optB88-vdW//rev-vdW-DF2 run on the reaction Ir(acac)3* → Ir(CH3C(O)CC(CH3)O)(acac)2* + H* on Ir(111) precovered with 5.0 O per nm², 1.61 nm² cell, acac: acetylacetonate (remark: the same calculation in rev-vdW-DF2 missed its lab check on clean surfaces' barriers) finished: forward barrier Ea,fwd, referenced to the adsorbed reactant = 0.87 eV, difference in gas-referenced transition-state energy between the covered and clean surfaces (covered − clean) = 0.71 eV